DFT (PBEsol) run on Sc3InGa2N6 (C2/m) finished: mean separation ⟨d⟩ between indium and its 6 closest neighbors = 2.265 angstrom, mean separation ⟨d⟩ between gallium and its 6 closest neighbors = 2.178 angstrom
DFT (PBEsol) run on Sc3InSi4O14 (C2) finished: mean separation ⟨d⟩ between indium and its 6 closest neighbors = 2.170 angstrom, mean separation ⟨d⟩ between scandium and its 6 closest neighbors = 2.120 angstrom
DFT-LDA run on YScInGaN4 (P2/m) finished: mean separation ⟨d⟩ between indium and its 6 closest neighbors = 2.256 angstrom, mean separation ⟨d⟩ between gallium and its 6 closest neighbors = 2.260 angstrom
r2SCAN meta-GGA run on Sc2InAl3Mg3O12 (Cm) finished: mean separation ⟨d⟩ between indium and its 6 closest neighbors = 2.191 angstrom, mean separation ⟨d⟩ between scandium and its 6 closest neighbors = 2.139 angstrom